Calculated properties

aqueous species Y(HO₂)(H₂O)₆²⁺, distorted dodecahedral, singlet, ligand bound by 1 O and 1 OH, protonated at coordinated O; ligand, in any protonation state: peroxide by ωB97M-V/SMD//B3LYP-D4 with no outer waters => intrinsic atomic orbital charge on Y 1.48 e, intrinsic atomic orbital charge on the HO2 ligand -0.54 e, mean intrinsic atomic orbital charge per water ligand 0.18 e, intrinsic atomic orbital charge on the most positive H 0.436 e
[Y(OH)₄(H₂O)₂]⁻ anion in water, six-coordinate, distorted octahedral, singlet spin state by ωB97M-V/SMD//B3LYP-D4 with no outer waters => intrinsic atomic orbital charge on Y 1.35 e, mean intrinsic atomic orbital charge per water ligand 0.04 e, mean intrinsic atomic orbital charge per hydroxide ligand -0.61 e, intrinsic atomic orbital charge on the most positive H 0.413 e